Computed values

1. Ca/Si co-substituted wurtzite AlN with cation-site fractions of 8.33% Ca and 8.33% Si, stress-free, Al₄₀Ca₄Si₄N₄₈ SQS supercell, one configuration: hybrid DFT (HSE06) (remark: the same calculation in r2SCAN+rVV10 missed its lab check) ε_∞ perpendicular to c 4.25, high-frequency dielectric constant parallel to the c axis 4.41